Calculated properties

Calculations on the reaction [CH3O3S]* + Hf(NMe2)4 → NMe2* + [CH3O3S]Hf(NMe2)3 (Hf(NMe2)4 = tetrakis(dimethylamido)hafnium) at a full inhibitor layer of methanesulfonic acid (bound by MeSO3H + NH2* → CH3SO3* + NH3; 3.4 per nm²) on amorphous Si3N4 with 4.3 NH2 and 4.3 NH per 100 Å² of surface (cell footprint 1.16 nm²) with rev-vdW-DF2//r²SCAN+rVV10 (remark: not checked against measurements; a higher saddle may lie on the way; an unconfirmed saddle; its edge-sharing tetrahedra may be unusually reactive; one patch of a glass that a learned potential made; the slab has a lower form) yield a TS energy relative to separated reactants of 2.98 eV and an activation energy Ea referenced to the adsorbed state of 3.68 eV.